First-principles data

| Crystal | Symmetry | System | Functional | Remark | Result |
|---|---|---|---|---|---|
| WC-type molybdenum phosphide | - | biaxially strained by -3% in the (10-10) plane | vdW-DF-cx | - | lowest zone-center optical phonon frequency (negative if imaginary) 435.0 cm^-1 |
| ordered Ge0.2Si0.8C | #82 | using the SnSi4C5 cell parameters | GGA-PBEsol | - | lowest zone-center optical phonon frequency (negative if imaginary) 266.3 cm^-1; mean electronic dielectric constant ε∞ 7.502; static refractive index n(0) averaged over directions 2.739 |
| Mg2HgSeTe2 | I-4m2 | +1.2% biaxial strain in the (001) plane | PET-MAD-S 1.6 (machine-learned potential) | - | lowest zone-center optical phonon frequency (negative if imaginary) 30.03 cm^-1 |
| InB3P4 | #215 | - | GFN1-xTB (tight binding) | - | lowest zone-center optical phonon frequency (negative if imaginary) -31.66 cm^-1 |
| CdI2-type magnesium dichloride | - | biaxially strained by +1% in the (0001) plane | r2SCAN+D3(BJ) | - | lowest zone-center optical phonon frequency (negative if imaginary) 162.1 cm^-1 |
| alpha-gallium | - | -0.8% uniaxial strain parallel to [010] | GGA-PBEsol | - | lowest zone-center optical phonon frequency (negative if imaginary) 73.59 cm^-1 |
| Hg4S2SeTe | #156 | using the Cd4S2SeTe cell parameters | GGA-PBE | - | lowest zone-center optical phonon frequency (negative if imaginary) 13.39 cm^-1 |
| Al6P5As | #156 | - | GFN1-xTB (tight binding) | - | lowest zone-center optical phonon frequency (negative if imaginary) 46.95 cm^-1 |
| Co4GeSi3 | R3 | at 8 GPa | SevenNet-0 (machine-learned potential) | - | lowest zone-center optical phonon frequency (negative if imaginary) 160.9 cm^-1 |
| MnHf3 | #123 | - | PET-OMat-S (machine-learned potential) | - | lowest zone-center optical phonon frequency (negative if imaginary) 67.91 cm^-1 |
| AlCu2Ti | #123 | - | DFT-LDA | - | lowest zone-center optical phonon frequency (negative if imaginary) 134.3 cm^-1 |
| CrMo2Zr3N6 | #156 | - | SevenNet-0 (machine-learned potential) | not the ground state | lowest zone-center optical phonon frequency (negative if imaginary) -95.71 cm^-1 |
| NbSi4C5 | #156 | - | GGA-PBE | - | lowest zone-center optical phonon frequency (negative if imaginary) 48.21 cm^-1 |
| In4PN3 | #215 | - | r²SCAN | - | lowest zone-center optical phonon frequency (negative if imaginary) 97.36 cm^-1 |
| ordered Cd0.875Hg0.125S | #8 | - | Stillinger-Weber (force field) | - | lowest zone-center optical phonon frequency (negative if imaginary) 81.53 cm^-1 |
| Ca2FeMoBi4 | P-4m2 | - | MACE-MPA-0 (machine-learned potential) | - | lowest zone-center optical phonon frequency (negative if imaginary) -92.43 cm^-1 |
| ZrBa2Te4 | #139 | - | PET-OMat-S (machine-learned potential) | - | lowest zone-center optical phonon frequency (negative if imaginary) -42.49 cm^-1 |
| ordered Sn0.5Ge0.5Se2 | #65 | - | GGA-PBE | - | lowest zone-center optical phonon frequency (negative if imaginary) -87.71 cm^-1 |
| CdZnO2 | R3m | +2% uniaxial strain along [0001] | PET-OMat-S (machine-learned potential) | - | lowest zone-center optical phonon frequency (negative if imaginary) 67.77 cm^-1 |
| ordered InAs0.5P0.5 | #115 | biaxially strained by +2.4% in the (001) plane | GFN1-xTB (tight binding) | - | lowest zone-center optical phonon frequency (negative if imaginary) 38.80 cm^-1 |
| tetragonal zirconium oxysulfide | - | -1% uniaxial strain parallel to [110] | PET-OMAD-S (machine-learned potential) | - | lowest zone-center optical phonon frequency (negative if imaginary) 162.1 cm^-1 |
| AlGaIn2Se6 | #146 | - | GGA-PBEsol | - | lowest zone-center optical phonon frequency (negative if imaginary) 49.32 cm^-1 |
| ordered Mg0.5Zn0.5 | #187 | - | r²SCAN | - | lowest zone-center optical phonon frequency (negative if imaginary) 140.5 cm^-1 |
| anatase titania | - | +3% biaxial strain in (001), no Poisson relaxation | Buckingham (force field) | - | lowest zone-center optical phonon frequency (negative if imaginary) 224.5 cm^-1 |
| rocksalt titanium monocarbide | - | biaxially strained by +3% in the (111) plane | GGA-PBE | - | lowest zone-center optical phonon frequency (negative if imaginary) 438.7 cm^-1 |
| B3 aluminium phosphide | - | +1.2% uniaxial strain parallel to [110] | GFN1-xTB (tight binding) | - | lowest zone-center optical phonon frequency (negative if imaginary) 361.1 cm^-1 |
| tetragonal FeZr2 | - | +1.5% uniaxial strain parallel to [100] | PET-OMat-S (machine-learned potential) | - | lowest zone-center optical phonon frequency (negative if imaginary) 84.82 cm^-1 |
| ordered Sc0.8In0.2N | #12 | - | DFT-LDA | - | lowest zone-center optical phonon frequency (negative if imaginary) 133.6 cm^-1 |
| BiSbSTe2 | R3m | - | PBE+D3(BJ) | - | lowest zone-center optical phonon frequency (negative if imaginary) 47.11 cm^-1 |
| Al2Ni | #164 | -2.4% uniaxial strain parallel to [0001] | PET-MAD-S 1.6 (machine-learned potential) | - | lowest zone-center optical phonon frequency (negative if imaginary) 196.1 cm^-1 |
| ScLiS2 | #166 | -3% biaxial strain in (0001), no Poisson relaxation | GGA-PBE | - | lowest zone-center optical phonon frequency (negative if imaginary) 204.4 cm^-1 |
| SnGeSeTe | P4/mmm | - | GGA-PBEsol | - | lowest zone-center optical phonon frequency (negative if imaginary) -115.0 cm^-1 |